[transition-state theory on ωB97M-V//PBE0-D3(BJ)] the gas-phase reaction HfCl3(O2CH) → HfHCl3 + CO2 (remark: not checked against measurements): log10 of the high-pressure-limit rate constant in s⁻¹ at 200 °C = -6.7, log10 of the high-pressure-limit rate constant in s⁻¹ at 300 °C = -3.2, log10 of the high-pressure-limit rate constant in s⁻¹ at 400 °C = -0.7